Calculated properties

We ran PBE+D3(BJ) on Y2C2IBr (Cm) and found that its unit-cell parameter a is 7.055 Å, its unit-cell edge length b is 3.800 Å, its lattice parameter c is 10.08 Å, its mass density is 5.036 g/cm3, its average nearest-neighbor distance ⟨d_NN⟩ is 2.207 Å and its lattice angle β of the conventional cell is 94.36 °. We ran DFT (PBE) on Ru2CoCuAl8 (P4/mmm) and found that its unit-cell parameter a is 6.002 Å and its lattice parameter c is 5.481 Å. As measured, PtTe2 (moncheite, P-3m1) has a density of 10.16 g/cm³. We ran PBE+D3(BJ) on PtTe2 (C2/m) and found that its unit-cell parameter a is 7.013 Å, its unit-cell edge length b is 4.051 Å, its lattice parameter c is 5.091 Å, its mass density is 10.34 g/cm3, its average nearest-neighbor distance ⟨d_NN⟩ is 2.704 Å and its mean bond length at the Pt site for 6-fold coordination is 2.705 Å. We ran DFT (PBEsol) on Pb at the In position (PbIn) (site 2 of 2) in In3GaN4 (P-42m) (8.33% Pb-doped, under +0.75% (001) epitaxial strain) and found that its unit-cell parameter a is 4.900 Å, its lattice parameter c is 4.849 Å, its average nearest-neighbor distance at the 4-coordinate dopant site is 2.215 Å and its change in average atomic volume is 1.087 %. When N at the O position (NO) (site 3 of 4) in Mg6ZnO7 (R-3m) (x_N = 4.76%) is calculated with DFT (PBE), the unit-cell parameter a is 3.015 Å, the lattice parameter c is 51.93 Å, the average nearest-neighbor distance at the 6-coordinate dopant site is 2.160 Å and the change in average atomic volume is 0.719 %. We ran DFT (PBEsol) on Sb at the Si position (SbSi) (site 2 of 2) in GeSi3O8 (P-4) (1 out of 6) and found that its unit-cell parameter a is 5.070 Å, its lattice parameter c is 7.525 Å, its average nearest-neighbor distance at the 4-coordinate dopant site is 1.990 Å and its change in average atomic volume is 5.309 %. We ran DFT (PBE) on Nb at the Hf position (NbHf) (6-fold site) in Sr2Hf7O16 (R-3) (1 out of 7) and found that its unit-cell parameter a is 6.396 Å, its lattice parameter c is 26.67 Å, its average nearest-neighbor distance at the 6-coordinate dopant site is 2.074 Å and its change in average atomic volume is -0.619 %. When C at the N position (CN) in niobium(III) nitride (NbN) (P-3m1) (1 out of 18) is calculated with DFT (r2SCAN), the unit-cell parameter a is 2.934 Å, the lattice parameter c is 5.841 Å, the average nearest-neighbor distance at the 6-coordinate dopant site is 2.237 Å and the change in average atomic volume is 0.454 %. When As at the S position (AsS) (site 4 of 4) in a sheet of Mo3S4Se2 (1 out of 12) is calculated with DFT (LDA), the unit-cell parameter a is 3.163 Å, the unit-cell edge length b is 16.42 Å, the distance between the outermost atomic planes is 3.482 Å, the average nearest-neighbor distance at the 3-coordinate dopant site is 2.556 Å and the relative change in area per atom is 0.088 %. We ran DFT (PBEsol) on Fe substituting for Ti (site 1 of 2) in BaSrTi2O6 (P4mm) (1 in 8) and found that its unit-cell parameter a is 3.923 Å, its lattice parameter c is 7.892 Å, its average nearest-neighbor distance at the 6-coordinate dopant site is 1.916 Å and its change in average atomic volume is -1.299 %. We ran DFT (PBEsol) on TaNb (Cmmm) and found that its unit-cell parameter a is 3.272 Å, its unit-cell edge length b is 4.649 Å, its lattice parameter c is 4.633 Å, its mass density is 12.91 g/cm3, its average nearest-neighbor distance ⟨d_NN⟩ is 2.836 Å and its smallest interatomic separation is 2.836 Å. When Ga2AlSbAs2 (P3m1) is calculated with DFT (PBEsol), the unit-cell parameter a is 4.114 Å, the lattice parameter c is 10.10 Å, the mass density is 4.913 g/cm3, the average nearest-neighbor distance ⟨d_NN⟩ is 2.482 Å and the smallest interatomic separation is 2.442 Å.